First-principles data

HSE06 gives MnCo (Pmma) (at 2 GPa) (remark: without LO-TO splitting) a highest phonon wavenumber at q = 0 (without LO–TO splitting) of 329 1/cm.